Computed values

Ga₂AlScO₆ in Cm, No. 8 was studied in PBEsol0, where its calculated VBM–CBM gap equals 5.5 eV.